Calculated properties

GGA-PBEsol predicts that AlGa₃In₂As₆ in Cm, No. 8 has a density of 5.176 g/cm³, a mean distance to the nearest neighbour of 2.478 Å, a lattice constant a of 21.34 Å, a lattice constant b of 4.094 Å, a lattice constant c of 6.724 Å and a β of the conventional cell of 90.00 °. PBE+D3(BJ) predicts that ordered HfS₁.₅Se₀.₅ in P3m1, No. 156 has a density of 6.684 g/cm³, a mean distance to the nearest neighbour of 2.575 Å, a lattice constant a of 3.534 Å, a lattice constant c of 12.22 Å and a mean distance from the Hf site to its 6 nearest neighbours of 2.587 Å. LDA predicts that In4PAs3 in Amm2 has a density of 5.593 g/cm³ and a mean distance to the nearest neighbour of 2.564 Å. r²SCAN predicts that Tl₂Ba in P6/mmm, No. 191 has a density of 8.629 g/cm³, a mean distance to the nearest neighbour of 3.295 Å, a lattice constant a of 5.317 Å, a lattice constant c of 4.293 Å and a mean distance from the Tl site to its 3 nearest neighbours of 3.070 Å. rev-vdW-DF2 gives PtVS₄ in P-3m1, No. 164 a density of 5.732 g/cm³, a mean distance to the nearest neighbour of 2.389 Å, a lattice constant a of 3.441 Å, a lattice constant c of 10.57 Å and a mean distance from the V site to its 6 nearest neighbours of 2.402 Å. GGA-PBEsol gives cubic perovskite VSrO₃ (+1.2% (110) biaxial strain) a density of 5.490 g/cm³, a mean distance to the nearest neighbour of 2.068 Å, a shortest distance from O to its first shell of neighbours of 1.912 Å, a longest distance from O to its first shell of neighbours of 1.930 Å and a strain normal to the (110) plane of -0.771 %. GGA-PBEsol gives KHgCl3 in Pm-3m a density of 4.007 g/cm³, a mean distance to the nearest neighbour of 2.834 Å, a lattice constant a of 5.234 Å and a mean distance from the Hg site to its 6 nearest neighbours of 2.617 Å. GGA-PBE predicts that PF₄Br in P4/nmm, No. 129 has a density of 2.666 g/cm³, a mean distance to the nearest neighbour of 1.802 Å, a lattice constant a of 6.501 Å, a lattice constant c of 5.507 Å and a mean distance from the Br site to its 20 nearest neighbours of 3.518 Å.